First-principles data

1. PbSi$_6$ [P-3m1]: r2SCAN density 4.06 g/cm³, energy above competing phases 26 meV/atom
2. Bi$_3$AgLi$_8$ [P6$_3$/mcm]: r2SCAN+rVV10 density 5.20 g/cm³, energy above competing phases 25 meV/atom, cohesive energy 2.51 eV/atom
3. Pd$_3$Si [I-4]: r2SCAN density 10.08 g/cm³, energy above competing phases 27 meV/atom, cohesive energy 4.82 eV/atom, states at Fermi level 0.41 per eV per atom [expt.: Pd3Si (cementite (D011), Pnma): density = 10.12 g/cm³ (calculated from X-ray cell)]
4. Zn$_2$NiSr$_3$Sb$_4$ [P2$_1$/m], non-spin-polarized: r2SCAN density 5.71 g/cm³, cohesive energy 3.07 eV/atom, states at Fermi level 0.277 per eV per atom
5. Cr$_7$N [P-1], non-spin-polarized: r2SCAN density 7.29 g/cm³, cohesive energy 3.50 eV/atom, states at Fermi level 0.795 per eV per atom
6. AlNi$_2$Ba [Cmme], non-spin-polarized: r2SCAN density 4.68 g/cm³, cohesive energy 4.07 eV/atom, states at Fermi level 0.625 per eV per atom
7. SnCrAuTe$_5$ [Cm]: r2SCAN+rVV10 density 6.79 g/cm³, energy above competing phases 40 meV/atom, cohesive energy 3.16 eV/atom
8. Al$_3$C$_2$ [P-3m1], non-spin-polarized: r2SCAN density 2.91 g/cm³, cohesive energy 5.38 eV/atom, states at Fermi level 0.024 per eV per atom
9. YRuVO6 [Cccm]: r2SCAN density 5.16 g/cm³, energy above competing phases 331 meV/atom, cohesive energy 5.83 eV/atom, states at Fermi level 0.28 per eV per atom
10. VHfMg$_2$ [P4/nmm]: r2SCAN density 5.71 g/cm³, energy above competing phases 16 meV/atom, cohesive energy 3.60 eV/atom, states at Fermi level 0.59 per eV per atom
11. TaFeSr$_2$O$_6$ [P2$_1$/c]: r2SCAN+U density 6.73 g/cm³, energy above competing phases -48 meV/atom
12. V$_2$In$_2$Te$_5$ [P6$_3$mc]: r2SCAN+rVV10 density 6.23 g/cm³, energy above competing phases 43 meV/atom, cohesive energy 3.55 eV/atom